DFT results

Q: What does HSE06 at r²SCAN's lattice give for Mg$_{Hf}$ in m-hafnium dioxide (charge state -2, C1 symmetry)?
A: The ⟨d(Mg–O)⟩ over 2 O neighbors of the defect Mg is 2.048 Å.